PdNb2Te5Se (Cm); PET-OMat-S (machine-learned potential) (remark: doubtful: it includes the strain energy of another functional's geometry); excess enthalpy over a mechanical mixture of C2/m PdNb₂Se₆ and C2/m PdNb₂Te₆ 6.678 meV atom⁻¹